Calculated properties

ZrGeSb (space group P4/nmm), +2% uniaxial strain along [001] | DFT-r2SCAN | V/N: 21.4 Å³/atom
Ga4SiO8 (space group C2/m), +4.5% biaxial strain in the (001) plane | DFT-PBEsol | V/N: 11.2 Å³/atom